First-principles data

ordered MgS0.8Se0.2 [I4/mmm]
functional: PBE
volume: 18.9 Å³/atom